Calculated properties

## RuSi2 (space group Fm-3m)
PBE results
remark: doubtful: it includes the strain energy of another functional's geometry
formation energy: -0.21 eV per atom
lab value: RuSi2 (phase not stated): formation enthalpy = -16 kcal/mol, or -0.231 eV/atom (298 K)

## Mn2FeCoPt2Ni2 (space group P4mm), 1 + 1 superlattice
PBEsol results
density of states within about 0.4 eV of the Fermi level: 1.074 states/eV per atom
spin polarisation near the Fermi level: -33.42 %
largest spin moment on one atom: 3.378 μB

## tetragonal intermetallic Re3Ir (space group I4/mmm)
PBE results
density of states within about 0.4 eV of the Fermi level: 0.771 states/eV per atom

## monoclinic Ag2AsK4P (space group C2/m), 2 + 2 superlattice
PBE results
volume: 30.0 Å³ per atom

## monoclinic NbSSe (space group Cm)
LDA results
remark: doubtful
density of states within about 0.4 eV of the Fermi level: 0.650 states/eV per atom

## SnGeSeS (space group Pm)
LDA results
hole mass (harmonic mean over directions): 0.428 m_e

## trigonal Ni2Pd2SSeTe2 (space group P3m1), 1 + 1 superlattice
rSCAN results
remark: doubtful: it includes the strain energy of another functional's geometry
formation energy: -0.22 eV per atom

## rhombohedral BrClPd (space group R3m), 1 + 1 superlattice
LDA (VWN) results
remark: doubtful
density of states within about 0.4 eV of the Fermi level: 1.403 states/eV per atom

## monoclinic CdMg3S2Se2 (space group Pm), 2 + 2 superlattice
r²SCAN results
mean distance from Se to its 4 nearest neighbours: 2.572 Å
mean distance from S to its 4 nearest neighbours: 2.497 Å

## CaBi2 (space group Cmcm)
MACE-MPA-0 (machine-learned potential) results
formation energy: -0.56 eV per atom

## Ti6BSi2 (space group P-62m)
PBE results
density of states within about 0.4 eV of the Fermi level: 0.720 states/eV per atom

## Sb2Se2Te, isolated sheet, two layers, turned 180°, Se over Te
SCAN results
ionization potential: 5.39 eV

## MoWO6 (space group R-3m), 2 + 2 superlattice
PET-OMAD-S (machine-learned potential) results
volume: 13.7 Å³ per atom

## STeW, isolated sheet, two layers, parallel, S over W
LDA results
binding energy of the two layers: 0.235 J/m²

## cadmium(II) fluoride, isolated sheet, two layers, parallel, F over Cd
LDA results
ionization potential: 9.01 eV

## SnSi2 (space group I41/amd)
GFN1-xTB (tight binding) results
volume: 25.0 Å³ per atom

## rhombohedral intermetallic PdRh (space group R-3m), 1 + 1 superlattice
AM05 results
volume: 14.0 Å³ per atom

## Cu2InSb (space group Pmn21)
SevenNet-0 (machine-learned potential) results
volume: 18.5 Å³ per atom

## TaNbTiCN2 (space group P1), 2 + 2 superlattice
PET-OMAD-S (machine-learned potential) results
shear modulus (Hill average): 133.4 GPa
Young's modulus (Hill average): 340.0 GPa
Poisson's ratio (Hill average): 0.274
longitudinal speed of sound in a polycrystal: 6.901 km/s
transverse speed of sound in a polycrystal: 3.849 km/s
elastic Debye temperature: 571.7 K

## MoSTe, isolated sheet, two layers, parallel, S over a hollow
HSEsol results
remark: doubtful
ionization potential: 3.55 eV

## monoclinic gold copper tin antimonide (Au3CuSn2Sb2) (space group P2), 2 + 2 superlattice
r²SCAN results
formation energy: -0.05 eV per atom

## monoclinic As2Ge2P2PbSn (space group Cm), 1 + 1 superlattice
revPBE+D3(BJ) results
volume: 20.9 Å³ per atom

## In2SSe, isolated sheet, two layers, turned 180°, Se over S
PBE+D2 results
remark: doubtful
ionization potential: 6.17 eV

## AsSbSe2Te, isolated sheet, two layers, turned 180°, Se over Te
PBE+D3(BJ) results
remark: doubtful
ionization potential: 5.23 eV

## monoclinic intermetallic Hf5Ti5Nb2 (space group Pc), 2 + 2 superlattice
PBE results
formation energy: 0.07 eV per atom

## Li2CuAgF4 (space group P-3m1), 2 + 2 superlattice
PBE results
volume: 10.8 Å³ per atom

## Sb2SeTe2, isolated sheet, two layers, parallel, Te over Sb
r2SCAN+D3(BJ) results
remark: doubtful
ionization potential: 5.42 eV

## tetragonal HfKLaO6Sn (space group P4mm), 1 + 1 superlattice
PBEsol results
density: 7.034 g/cm³
mean distance to the nearest neighbour: 2.188 Å
lattice constant a: 4.064 Å
lattice constant c: 8.164 Å
mean distance from Sn to its 6 nearest neighbours: 2.049 Å
mean distance from Hf to its 6 nearest neighbours: 2.050 Å

## rhombohedral magnesium metastannate (space group R3m)
PBEsol results
density: 5.392 g/cm³
mean distance to the nearest neighbour: 2.038 Å
lattice constant a: 3.426 Å
lattice constant c: 17.36 Å
mean distance from Mg to its 5 nearest neighbours: 2.033 Å

## molybdenum(IV) selenide, isolated sheet, two layers, parallel, Se over Se
HSE06@PBE results
calculated band gap: 1.88 eV

## tetragonal intermetallic Fe4Co (space group I4/m)
PBEsol results
volume: 11.0 Å³ per atom

## tetragonal intermetallic Fe2Co3Pt3 (space group P-4m2)
PBEsol results
density of states within about 0.4 eV of the Fermi level: 0.914 states/eV per atom
spin polarisation near the Fermi level: -50.39 %
largest spin moment on one atom: 3.036 μB